compound  space group  system  functional  remark  result
CdI2-type HfS2  -  -1.5% biaxial strain parallel to (0001)  DFT (r2SCAN)  -  hole eff. mass (directional harmonic avg.) 0.620 m_0
MgSnO2  Pm  P = 7.5 GPa  r²SCAN+D3(BJ)  -  cell volume per atom 13.8 Å³ per atom
Cd4Hg2STe5  P3m1  uniaxially strained by +2% along [0001], zero transverse strain  DFT-PBE  -  strain energy per atom 2.373 meV per atom; tension-positive uniaxial stress 1.234 GPa
Ga3Li  Pm-3m  -  PW91  doubtful  N(E) within ~0.2 eV of E_F 0.406 states/eV per atom; Fermi-surface average of v_F 10.64 10⁵ m/s
BAlAsSb  R3m  -  HSE06@PBE  -  theoretical band gap E_g 1.26 eV
HfNb2N3  I4/mmm  (110) in-plane biaxial strain of +1.5%, no out-of-plane cell relaxation  DFT-PBEsol  -  N(E) within ~0.2 eV of E_F 0.423 states/eV per atom; strain energy per atom 10.27 meV per atom; mean biaxial stress (tension positive) 9.906 GPa
rutile SnO2  P42/mnm  -1.5% uniaxial strain along [100]  rigid-ion Morse (force field)  -  strain energy per atom 1.486 meV per atom; tension-positive uniaxial stress -2.631 GPa
Ag2InN2I  I-4m2  +1% biaxial strain parallel to (001)  DFT-PBEsol  -  N(E) within ~0.2 eV of E_F 0.340 states/eV per atom; strain energy per atom 2.375 meV per atom; mean biaxial stress (tension positive) 2.195 GPa